Computed values

| formula | symmetry | case | functional | remark | E_vac − E_CBM [eV] | expt. |
|---|---|---|---|---|---|---|
| MoWS₃Se | #26 | 2D form, 1 layer | HISS+SOC | doubtful | 4.15 | - |
| B₃N₂P(100) slab | #119 | 8.3 Å film | r2SCAN+D3(BJ)-ATM | - | 4.28 | - |
| ordered In₀.₅Al₀.₅Se(100) slab | #2 | 14.8 Å film | DFT (r2SCAN) | - | 3.77 | - |
| carbon nitride imide (HC₂N₃) | - | (110) face, 7.7 Å film | DFT (LDA) | - | 3.85 | - |
| LiCN₄H₂O | - | 2D form | r2SCAN+D4 | - | 1.35 | - |
| α-thorium(IV) chloride(100) slab | - | 6.4 Å film | hybrid DFT (HSE06) | doubtful: the cells may differ in a second way, such as a distortion that only some of them made, so their differences needn't come from the stated change | 3.28 | - |
| HfTe₅ (hafnium pentatelluride) | #8 | 2D form, 2 layers | r2SCAN+D3(BJ) | doubtful | 4.36 | - |
| Ga₃P₂As(010) slab | #9 | 11.7 Å film | DFT (LDA) | - | 4.36 | - |
| BaSrCrO4 | P21/m | (110) surface, 8.0 Å film | HSEsol | - | 1.17 | - |
| Ti₂CrTe₄(110) slab | #12 | 3.6 Å film | TASK | - | 4.76 | - |
| B8 barium monoxide(101̄0) slab | - | 6.5 Å film | mBEEF | - | 0.91 | BaO (Fm-3m): electron affinity = 1.3 eV |
| Cs2KNiF6 | Fm-3m | (110) surface, 9.4 Å film | hybrid DFT (HSE06) | doubtful | 5.88 | - |
| CuSrAs(112̄0) slab | #187 | 10.4 Å film | DFT (r2SCAN) | - | 3.11 | - |
| GaBNP | - | indium substituting for gallium in a sheet, 1 in 8 | hybrid DFT (HSE06) | - | 3.66 | - |
| SnCaSr | - | (110)-oriented film, about 11 Å thick, with Mg for the outermost Ca | DFT (r2SCAN) | - | 2.91 | - |
| TlMoOCl₄ | - | nitrogen substituting for oxygen in a sheet, 1 in 4 | HSE03 | - | 5.83 | - |
| InHgPSe(112̄0) slab | #160 | 10.5 Å film | DFT (PBEsol) | - | 4.53 | - |
| SrCa2N2 | P-3m1 | (11-20) surface, 9.8 Å film | DFT (PBEsol) | - | 2.14 | - |
| NaKRbSb(110) slab | #216 | 14.4 Å film | WC | - | 1.84 | - |
| Al₂Cs₂P₂S(010) slab | #12 | 9.9 Å film | TASK | - | 0.76 | - |
| Pb₄MgS₄Se(100) slab | #44 | 8.1 Å film | DFT (r2SCAN) | - | 3.01 | - |
| SnZrO₄(001) slab | #15 | 5.7 Å film | DFT (LDA) | - | 4.29 | - |
| BiAgSrSe₃(010) slab | #11 | 6.3 Å film | DFT (LDA) | - | 4.06 | - |
| NbAgRb₂S₄(010) slab | #70 | 16.9 Å film | HISS+SOC | - | 2.91 | - |
| Zr₂N₂O(101) slab | #139 | 7.5 Å film | DFT (PBEsol) | - | 2.77 | - |
| Ag2AsSe3 | Imm2 | (100) surface, 9.1 Å film | DFT (LDA) | - | 4.98 | - |
| CaBiO2Cl | P21/m | (010) surface, 4.1 Å film | vdW-DF3-opt1 | - | 3.20 | - |
| CuTa₂O₆ (copper(II) tantalate) | #2 | (100) face, 14.6 Å film | hybrid DFT (HSE06) | not the ground state | 3.94 | - |
| VPO₅ (vanadium oxyphosphate) | - | neutral vanadium vacancy in a sheet, 28-atom cell | DFT (PBEsol) | doubtful | 7.80 | - |
| KRhSe2 | P-3m1 | (10-10) surface, 9.9 Å film | DFT (PBEsol) | - | 3.85 | - |
| ordered Mg₀.₅Hg₀.₅I(112̄0) slab | #166 | 6.1 Å film | hybrid DFT (HSE06) | - | 2.46 | - |
| CsKAgSb | Ama2 | (110) surface, 5.1 Å film | DFT (r2SCAN) | - | 1.86 | - |